Computed values

At the PBEsol level, a neutral Fe-on-Ta antisite in TaMoFe4 [F-43m] (24-atom cell, from the pure elements) shows a defect formation energy of 1.02 eV. At the PET-OMat-S (machine-learned potential) level, a neutral Pd(Pt) center in orthorhombic AgMgPdPt [Pmmm, #47] (relative to the pure elements, supercell of 32 atoms) shows a defect formation energy of 0.02 eV. At the HSE06+D3(BJ) level, a neutral Vac(Br) center in orthorhombic Br2IV [Cmcm, #63] (relative to the pure elements, supercell of 32 atoms) (remark: doubtful: it includes the strain energy of another functional's geometry) shows a defect formation energy of 2.12 eV. At the PBEsol level, a neutral V(Mg) center (site 2 of 2) in monoclinic MgO3Zn2 [Pm, #6] (relative to the pure elements, supercell of 24 atoms) shows a defect formation energy of 8.02 eV. At the PET-OMat-S (machine-learned potential) level, a neutral Cu(i) center in orthorhombic Ba2O6SnTi [Amm2, #38] (relative to the pure elements, supercell of 30 atoms) shows a defect formation energy of 4.14 eV. According to HSE06, a neutral V(Ga) center in monoclinic Ga2In4P3Sb3 [C2, #5] (relative to the pure elements, supercell of 24 atoms) (remark: doubtful: it includes the strain energy of another functional's geometry) has a defect formation energy of 2.89 eV. At the r2SCAN level, a neutral V(Mn) center in tetragonal AsMnOSc [P4/nmm, #129] (relative to the pure elements, supercell of 32 atoms) shows a defect formation energy of 0.01 eV. According to MACE-MPA-0 (machine-learned potential), a neutral Ni(i) center in triclinic As4Ni2Pd2TiZr2 [P1, #1] (relative to the pure elements, supercell of 33 atoms) has a defect formation energy of -0.06 eV. According to vdW-DF2, a neutral V(Lu) center in hexagonal LuN2Nb [P6_3/mmc, #194] (relative to the pure elements, supercell of 32 atoms) (remark: doubtful: it includes the strain energy of another functional's geometry) has a defect formation energy of 3.23 eV. According to r2SCAN, a neutral V(B) center (site 2 of 5) in monoclinic As2B5InN4 [Cm, #8] (relative to the pure elements, supercell of 36 atoms) has a defect formation energy of -1.19 eV. At the rev-vdW-DF2 level, a neutral V(S) center (next to 3 Ta) in trigonal S2Se6Sn3Ta [P3m1, #156] (relative to the pure elements, supercell of 36 atoms) (remark: doubtful: it includes the strain energy of another functional's geometry) shows a defect formation energy of 3.06 eV. According to PBEsol, a neutral Al(Ag) center (next to 4 Ag and 6 Al) in monoclinic Ag5Al7Y [C2, #5] (relative to the pure elements, supercell of 26 atoms) has a defect formation energy of 0.39 eV.